DFT results

When antiperovskite Ni3CdC (Pm-3m) is calculated with PBEsol, the cell volume per atom is 11.0 Å^3/atom. We ran r2SCAN (on a learned potential's structures, which DFT didn't relax again where its forces were small, with any size correction from that potential's own relaxations) on CaPtO₃ (Cmcm, no. 63) (ion: Ca, by: vacancy, directions: 1) and found that its migration barrier for vacancy-mediated Ca diffusion is 1.49 eV. When aluminum-doped 4H-SiC with a doping concentration of 10^17.5 cm⁻³, annealed at 1200 °C after growth at 1200 °C, an anion share of 1 and a hydrogen pressure of 10^−1 bar is calculated with HSE06 defect energies in mass action (remark: hydrogen from H2 or its compound with the anion, whichever gives it the lower chemical potential; an upper limit), the common logarithm of the compensating charge per cubic centimetre is 12. When UFe₂GeSi (I4mm, no. 107) is calculated with r2SCAN, the largest atom-resolved magnetic moment is 2.65 μ_B, the magnetic polarization J is 0.33 T, the absolute spin polarisation at the Fermi level is 38 % and the energy by which FM order is favored over the best competing order is -49 meV per magnetic atom. When LaInO₃ (Imma, no. 74) is calculated with r2SCAN, the enthalpy of formation is -2.77 eV atom⁻¹. When Ni₄BiSb₃ (P6̄m2, no. 187) is calculated with r2SCAN, the ρ is 9.51 g cm⁻³, the energy above the convex hull of competing phases is 14 meV atom⁻¹, the E_coh is 3.74 eV atom⁻¹ and the N(E_F) is 0.48 per eV per atom. We ran r2SCAN-D4 on CF2(CN)2 and found that its E_lat is 43.8 kJ mol⁻¹ and its ρ is 1.72 g cm⁻³. When AlPO4 (Cmcm) is calculated with r2SCAN, the ρ is 3.50 g cm⁻³, the energy above the convex hull of competing phases is 55 meV atom⁻¹ and the E_coh is 5.86 eV atom⁻¹. In the lab, AlPO4 (rhombohedral) shows a density of 2.56 g/cm³ (298 K). When KBa₂NbO₅ (I4/mcm, no. 140) is calculated with r2SCAN, the magnetization M is 0.00 μ_B/atom. We ran our DFT code (r2SCAN) on P-doped CdTe (10^19.5 cm⁻³) grown at 800 °C with an anion share of 0.2 and found that its log10 of the p-type carrier density in 1/cm³ is 19.50, its acceptor level measured from the valence-band edge is 0.0498 eV, its common logarithm of the compensating charge per cubic centimetre is 17.13 and its supersaturation expressed as a chemical potential difference is -0.0388 eV. We ran PBE bands corrected to HSE06 with PBE electron-phonon scattering, in energy-diffusion and device equations on 10 um 3C-C with 5E15/cm3 doping and found that its electrical breakdown voltage is 1910 V. We ran vdW-DF-cx on the Ba₂(O₂)Cl₂ (001) surface (C2/m, no. 12) and found that its surface energy σ is 0.11 J m⁻². When SmPd₂Au₃ (P6/mmm, no. 191) is calculated with r2SCAN, the cell volume per atom is 19.4 Å^3/atom. We ran golden rule on k·p from HSE with spin-orbit coupling, exact exchange interpolated by composition on AlIn₃Sb₄ subjected to a strain of −0.6% and found that its radiative recombination coefficient B is 1.27 10⁻¹⁰ cm³/s. When CuI:Li,Ag ([Li] = 10^18 cm⁻³, [Ag] = 10^19.5 cm⁻³) grown at 150 °C with anion share 1 is calculated with VASP (PBEsol with hybrid band edges), the log10 of the p-type carrier density in 1/cm³ is 18.84, the acceptor level measured from the valence-band edge is 0.150 eV, the common logarithm of the compensating charge per cubic centimetre is 15.28, the log10 concentration at the solubility limit (at./cm³) is 21.03 and the supersaturation expressed as a chemical potential difference is -0.129 eV. We ran PBE on CsSrCu₈ (Cmcm, no. 63) and found that its enthalpy of formation is 0.07 eV atom⁻¹. We ran r2SCAN on Pt₅Ga (P6₃/mcm, no. 193) and found that its enthalpy of formation is -0.23 eV atom⁻¹. When thortveitite-type Ca2As2O7 (C2/m) is calculated with r2SCAN, the magnetization M is 0.00 μ_B/atom. When NdNi₂As₂ (Pnma, no. 62) is calculated with PBEsol, the ρ is 8.13 g cm⁻³ and the N(E_F) is 0.38 per eV per atom. We ran PBE bands matched to HSE06, with golden-rule ionisation and PBE phonon scattering in an energy-diffusion equation on 1.52-micron-thick (GeSi)(Si) with 2E15/cm³ doping and found that its field for a hole ionization rate of 10⁴ cm⁻¹ is 0.329 MV/cm. We ran r2SCAN on La₂Ni₅C₃ (P4/mbm, no. 127) and found that its enthalpy of formation is -0.32 eV atom⁻¹. We ran HSE06 momentum matrix elements and transition energies on Mg-doped Al₂₅Ga₆In₅N₃₆ and found that its radiative capture coefficient for electrons is 0.678 10⁻¹³ cm³/s. We ran PBE on ZrCd₃ (Pm3̄m, no. 221) and found that its ρ is 8.23 g cm⁻³, its energy above the convex hull of competing phases is -45 meV atom⁻¹, its E_coh is 2.22 eV atom⁻¹ and its N(E_F) is 0.83 per eV per atom. We ran r2SCAN on Pb₃Ta₄O₁₃ (R3m, no. 160) and found that its magnetization M is 0.00 μ_B/atom.